As1 La1 Ni1 O1 in P4/nmm, geometry optimized at the r²SCAN level | PBEsol | ρ₀λ product along a (constant mean free path approximation): 11.4 ×10⁻¹⁶ Ω m² | ρλ along the c axis at constant λ: 1450 ×10⁻¹⁶ Ω m² | ρ0λ from the directionally averaged conductivity in the constant-mean-free-path approximation: 17.0 ×10⁻¹⁶ Ω m²
In1 P1 Pd5 in P4/mmm, geometry optimized at the r²SCAN level | LAK | ρ₀λ product along a (constant mean free path approximation): 34.9 ×10⁻¹⁶ Ω m² | ρλ along the c axis at constant λ: 22.3 ×10⁻¹⁶ Ω m² | ρ0λ from the directionally averaged conductivity in the constant-mean-free-path approximation: 29.3 ×10⁻¹⁶ Ω m²
Ge1 Li2 Zn1 in P6_3/mmc, geometry optimized at the r²SCAN level | PBEsol | ρ₀λ product along a (constant mean free path approximation): 32.1 ×10⁻¹⁶ Ω m² | ρλ along the c axis at constant λ: 135 ×10⁻¹⁶ Ω m² | ρ0λ from the directionally averaged conductivity in the constant-mean-free-path approximation: 43.1 ×10⁻¹⁶ Ω m²
Ca1 Pt1 Si1 in P2_13, geometry optimized at the r²SCAN level | HSE06 | resistivity–mean free path product, constant-λ approximation: 37.7 ×10⁻¹⁶ Ω m²
body-centered cubic elemental mercury, geometry optimized at the r²SCAN level | HSE06 (remark: the lattice has imaginary phonons at 295 K in one or more functionals) | resistivity–mean free path product, constant-λ approximation: 20.1 ×10⁻¹⁶ Ω m²
breithauptite (nickel antimonide) in P6_3/mmc, geometry optimized at the r²SCAN level | r2SCAN | ρ₀λ product along a (constant mean free path approximation): 9.93 ×10⁻¹⁶ Ω m² | ρλ along the c axis at constant λ: 10.4 ×10⁻¹⁶ Ω m² | ρ0λ from the directionally averaged conductivity in the constant-mean-free-path approximation: 10.1 ×10⁻¹⁶ Ω m²
NiAs-type NbS in P63/mmc, r2SCAN structure | r²SCAN + spin-orbit coupling (remark: the lattice has imaginary phonons at 295 K in one or more functionals) | ρ₀λ product along a (constant mean free path approximation): 7.66 ×10⁻¹⁶ Ω m² | ρλ along the c axis at constant λ: 8.68 ×10⁻¹⁶ Ω m² | ρ0λ from the directionally averaged conductivity in the constant-mean-free-path approximation: 7.98 ×10⁻¹⁶ Ω m²
C49 hafnium disilicide, r2SCAN-relaxed structure, c < a < b | HSE06 | ρ₀λ product along a (constant mean free path approximation): 20.0 ×10⁻¹⁶ Ω m² | product of bulk resistivity and electron mean free path for current along b, with constant mean free path: 41.5 ×10⁻¹⁶ Ω m² | ρλ along the c axis at constant λ: 16.5 ×10⁻¹⁶ Ω m² | ρ0λ from the directionally averaged conductivity in the constant-mean-free-path approximation: 22.3 ×10⁻¹⁶ Ω m²
Br3 Cs1 Hg1 in Pm-3m, geometry optimized at the r²SCAN level | HSE06 (remark: without dispersion, so weakly bound layers or chains may lie too far apart; its Fermi surface is small, so slight doping could change this greatly) | resistivity–mean free path product, constant-λ approximation: 312 ×10⁻¹⁶ Ω m²
anti-CdI2-type dititanium oxide, geometry optimized at the r²SCAN level | r2SCAN | ρ₀λ product along a (constant mean free path approximation): 20.8 ×10⁻¹⁶ Ω m² | ρλ along the c axis at constant λ: 11.1 ×10⁻¹⁶ Ω m² | ρ0λ from the directionally averaged conductivity in the constant-mean-free-path approximation: 16.1 ×10⁻¹⁶ Ω m²
As1 In2 Pt8 in P4/mmm, geometry optimized at the r²SCAN level | LAK | ρ₀λ product along a (constant mean free path approximation): 20.1 ×10⁻¹⁶ Ω m² | ρλ along the c axis at constant λ: 24.3 ×10⁻¹⁶ Ω m² | ρ0λ from the directionally averaged conductivity in the constant-mean-free-path approximation: 21.3 ×10⁻¹⁶ Ω m²
Au2 Sr3 in R-3, geometry optimized at the r²SCAN level | LAK | ρ₀λ product along a (constant mean free path approximation): 40.5 ×10⁻¹⁶ Ω m² | ρλ along the c axis at constant λ: 25.7 ×10⁻¹⁶ Ω m² | ρ0λ from the directionally averaged conductivity in the constant-mean-free-path approximation: 34.0 ×10⁻¹⁶ Ω m²